Computed values

interstitial O near the interface of amorphous HfO2 on amorphous In3GaZn2O8, 0.5 Å into the amorphous In3GaZn2O8 from interface 2, bonded to 1 Hf + 1 O + 2 Zn at charge 0, bonded to 2 Hf + 1 Zn at charge -2
functional: HISS
remark: one site in one model; includes a wider rearrangement of the stack; the defect moves or rebonds away from this site; the same calculation in HSE06 missed its lab check
transition level above valence band of amorphous In3GaZn2O8 (0/-2): 2.12 eV

C replacing O, plus added H, near the interface of an amorphous Al2O3 layer on amorphous In3GaZn2O8, z = 2.3 Å into amorphous In3GaZn2O8, with z = 0 at interface 1
functional: HISS
remark: one site in one model; one charge is only metastable; the glass itself may hold the carrier; includes a wider rearrangement of the stack; its depth differs with its charge; the same calculation in HSE06 missed its lab check
transition level above valence band of amorphous In3GaZn2O8 (+1/0): 3.24 eV